DFT results

Calculations on interstitial Au in β-Si3N4 (P63/m) (charge 0, spin 1/2, about C3h symmetry, nucleus: Si with 4 N at 1.73 to 1.74 Å, 3.96 Å from the atom with the most spin, mean of 6 alike) with DD-PBE0 on HSE06 geometries (remark: the isotropic part lacks core polarization) yield an A_iso(²⁹Si) of 0.50 MHz and an anisotropic ²⁹Si hyperfine constant b (A∥ = a + 2b) of -0.25 MHz.
With HSE06, we obtain for a substitutional Au impurity (Au_Si) in diamond cubic elemental silicon (charge 0, spin 1/2, about C1 symmetry, nucleus: Si with 4 Si at 2.35 to 2.36 Å, 7.79 Å from the atom with the most spin) (remark: not the lowest state that a search found; the ground state is unsure; the isotropic part lacks core polarization) an A_iso(²⁹Si) of -18.5 MHz and an anisotropic ²⁹Si hyperfine constant b (A∥ = a + 2b) of -4.26 MHz.
Calculations on B on C's site next to F on C's site in 4H-SiC (P63mc) (4H polytype, charge +1, spin 1/2, on the quasi-cubic site of C and the quasi-cubic site of C, about C1 symmetry, nucleus: Si with 3 C at 1.84 to 1.86 Å, with the most spin) with PBEsol on HSE06 geometries (remark: this charge is never the stable one; the isotropic part lacks core polarization) yield an A_iso(²⁹Si) of -129 MHz and an anisotropic ²⁹Si hyperfine constant b (A∥ = a + 2b) of -38.4 MHz.
With r2SCAN on HSE06 geometries, we obtain for Cu at an interstitial site (Cu_i) in quartz (silicon dioxide) (P3221) (charge +2, spin 1/2, about C1 symmetry, nucleus: Si with 4 O at 1.57 to 1.69 Å, 2.76 Å from the atom with the most spin, the lower in isotropic coupling's size of 2 such) (remark: the isotropic part lacks core polarization) an A_iso(²⁹Si) of 4.89 MHz and an anisotropic ²⁹Si hyperfine constant b (A∥ = a + 2b) of -0.46 MHz.
With r2SCAN on HSE06 geometries, we obtain for antisite O on the N sublattice paired with a N vacancy (O_N–V_N) in Si2N2O (disilicon dinitride oxide) (Cmc21) (charge +1, spin 1/2, about C1 symmetry, nucleus: Si with 1 O at 1.62 Å and 2 N at 1.71 to 1.73 Å, 3.31 Å from the atom with the most spin) (remark: this charge is never the stable one; the isotropic part lacks core polarization) an A_iso(²⁹Si) of -247 MHz and an anisotropic ²⁹Si hyperfine constant b (A∥ = a + 2b) of -18.2 MHz.